Q: What does LAK on r2SCAN geometries give for an O atom (bonded to 1 In and 3 Zn at 1.93 to 2.19 Å) in amorphous In-Ga-Zn oxide (In:Ga:Zn = 2:1:3) (defect-free, quenched sample 7) (remark: such values missed their lab check; a learned potential made the glass)?
A: The ¹⁷O quadrupole coupling constant (C_Q) is -1.93 MHz.

Q: What does rev-vdW-DF2 give for cyclo[CH(SiCl2)CHCHCHCH] adsorbed on Si/Ti-terminated Ti5Si3(0001) (remark: the program warned about an electronic state; some starts fell apart, so it may be short-lived)?
A: The Si–C bond length in the adsorbate is 1.94 Å and the largest C-C bond length inside the adsorbate is 1.56 Å.

Task: estimate the LC-ωPBE-D3(BJ)/SMD//B3LYP-D4 with no outer waters result for the aqueous conversion of [Hf(C3H4O3)(H2O)6]²⁺ (dodecahedral, singlet, ligand bound by 1 alcohol O and 1 carboxyl O) to [Hf(C3H5O3)(OH)(H2O)5]²⁺ (dodecahedral, singlet, ligand bound by 1 alcohol OH and 1 carboxyl O, protonated at coordinated alcohol O) (balanced by liquid water; ligand, in any protonation state: L-lactate) (remark: not checked against measurements).
Answer: ΔG° at 25 °C 4.9 kJ mol⁻¹

Task: estimate the harmonic transition-state theory on RPBE//rev-vdW-DF2 result for the bond-breaking step CH₃OH* → CH₃O* + hydrogen adatom on rhodium (111) with a preadsorbed PF₃ density of 3.0 nm⁻² (surface cell area 1.01 nm²).
Answer: decadic logarithm of the forward rate coefficient in s⁻¹ at 200 °C 4.9, decadic logarithm of the forward rate coefficient in s⁻¹ at 300 °C 6.3, decadic logarithm of the forward rate coefficient in s⁻¹ at 400 °C 7.3 and log10(k_rev/s⁻¹) at 300 °C, per site at unit coverages 7.0